2H-MoSe2 (space group P63/mmc), Cd on Mo's site by r2SCAN+rVV10 → net atomic charge of Cd from Bader analysis, defect charge state +1 0.74 e